DFT results

Within PET-MAD-S 1.6 (machine-learned potential), cubic RbCdF3 (Pm-3m) is found to have a ΔH<sub>f</sub> of -2.74 eV per atom.

Within WC, monoclinic TaTi<sub>3</sub>Si<sub>4</sub> (Pm, No. 6) (remark: doubtful: it includes the strain energy of another functional's geometry) is found to have a ΔH<sub>f</sub> of -0.75 eV per atom.

Rb4BaV5O15 (C2/m) was studied in PBE+U, where its ΔH<sub>f</sub> equals -2.27 eV per atom.

rhombohedral Pb<sub>6</sub>GaBi (R-3m, No. 166) was studied in r²SCAN (remark: doubtful: it includes the strain energy of another functional's geometry), where its ΔH<sub>f</sub> equals 0.10 eV per atom.